First-principles data

With r2SCAN+U, we obtain for VS$_{2}$O$_{8}$ (P1) a ΔE$_{hull}$ of 27 meV per atom and a density of 2.87 g cm⁻³.

With r2SCAN+rVV10, we obtain for KSe$_{2}$I$_{4}$ (P1) a K 3p electron count per atom (filled states) of 6.0, an occupied K 3p band center relative to the valence band maximum of -13.26 eV, a Se 4p electron count per atom (filled states) of 4.1, an I 5p electron count per atom (filled states) of 5.2 and an occupied I 5p band center relative to the valence band maximum of -1.75 eV.